Simulation summary

Crystal, Space group, Theory, Net magnetic moment [μB per atom]
Co2CuAgF8, "Cmmm, No. 65", r2SCAN+U, 0.3